Simulation summary

DFT-HSE06 gives YAg4Zn2 in I4/mmm a DOS within ~0.4 eV of E_F of 0.384 states/eV per atom and a frequency of the highest optical mode at Γ in the computed cell of 196.2 cm⁻¹.

PET-OMAD-S (machine-learned potential) predicts that Nb₂CrCu in Fm-3m has a longitudinal sound speed in the polycrystalline material of 4.958 km s⁻¹, a transverse wave speed c_T in a polycrystalline solid of 1.671 km s⁻¹ and a Debye temperature derived from elastic moduli of 231.3 K.